Simulation summary

tetragonal intermetallic PtAg₃ (I4/mmm) by TM -> density of states within about 0.4 eV of the Fermi level 0.291 states/eV per atom
orthorhombic Tl₃InCu₂Cl₄Br₄ (Amm2) by PBEsol -> density of states within about 0.4 eV of the Fermi level 0.407 states/eV per atom
hexagonal intermetallic Sc₃Ru₂In₃ (P6̄2m), cadmium incorporated on the indium sublattice, 1 of 9 replaced by r2SCAN+SOC -> density of states within about 0.4 eV of the Fermi level 0.656 states/eV per atom
tetragonal TiTa₂Si₂ (titanium tantalum silicide) (P4/mbm), germanium incorporated on the silicon sublattice, 1 of 12 replaced by HSE06 -> density of states within about 0.4 eV of the Fermi level 0.232 states/eV per atom
trigonal HgGeSe (P3m1), zinc incorporated on the mercury sublattice, 1 of 9 replaced by PBEsol -> density of states within about 0.4 eV of the Fermi level 0.220 states/eV per atom
monoclinic ZrTi₅NbN₇ (zirconium titanium niobium nitride) (Cm), oxygen incorporated on the nitrogen sublattice (site 1 of 7), 1 of 21 replaced by PBEsol -> density of states within about 0.4 eV of the Fermi level 0.412 states/eV per atom
rhombohedral intermetallic CaScAu₄Al₂ (R3̄m), neutral missing calcium atom, 32-atom supercell by r²SCAN -> density of states within about 0.4 eV of the Fermi level 0.435 states/eV per atom
Hf3Zr2N5 (Cm), neutral N vacancy (site 3 of 5), 30-atom cell by r²SCAN -> density of states within about 0.4 eV of the Fermi level 0.332 states/eV per atom
Sc3Pt2Sn3 (P31m), neutral Sc interstitial, 24-atom cell by PBEsol -> density of states within about 0.4 eV of the Fermi level 0.492 states/eV per atom
Ta3Co (Pm-3n), Ni substituting for Co, 1 in 8 by r²SCAN -> density of states within about 0.4 eV of the Fermi level 0.714 states/eV per atom
trigonal intermetallic AuCuSn₂ (P3m1) by LDA -> density of states within about 0.4 eV of the Fermi level 0.352 states/eV per atom
cubic YbAs (ytterbium arsenide) (Fm3̄m), lanthanum incorporated on the ytterbium sublattice, 1 of 16 replaced by r2SCAN+D4 -> density of states within about 0.4 eV of the Fermi level 4.833 states/eV per atom
monoclinic Zr₂Ta₂WC₅ (zirconium tantalum tungsten carbide) (C2/m), neutral missing carbon atom (next to 2 Ta and 4 Zr), 30-atom supercell by PBEsol -> density of states within about 0.4 eV of the Fermi level 0.325 states/eV per atom
ZrPdNiSn (F-43m) by PBEsol -> density of states within about 0.4 eV of the Fermi level 0.511 states/eV per atom
orthorhombic ZrTe₂ (zirconium telluride) (Cmc2₁) by vdW-DF-cx (remark: doubtful) -> density of states within about 0.4 eV of the Fermi level 0.319 states/eV per atom
orthorhombic Ti₂Rh₅Si (titanium rhodium silicide) (Pbam), neutral missing titanium atom, 32-atom supercell by r²SCAN -> density of states within about 0.4 eV of the Fermi level 0.529 states/eV per atom